Simulation summary

compound	theory	remark	maximum Si–I bond distance in the adsorbate [angstrom]
cyclo[C(CH3)(SiI3)CHCHCHCH] adsorbed on Si-terminated HfSi(210) (axes b < c < a)	rev-vdW-DF2	an adsorbate has partly split; some starts fell apart, so it may be short-lived	3.02